Simulation summary

Crystal  Space group  System  Functional  Result
Ga5AlP6  C222  -1.2% biaxial strain in the (001) plane  DFT-PBEsol  wavenumber of the lowest-lying optical phonon at the Brillouin zone centre (negative if imaginary) 94.28 cm-1; ⟨ε∞⟩ 10.16; isotropically averaged refractive index n(λ → ∞) 3.188
Hf3TiSe8  C2/m  -  vdW-DF-cx  ΔHf -1.20 eV per atom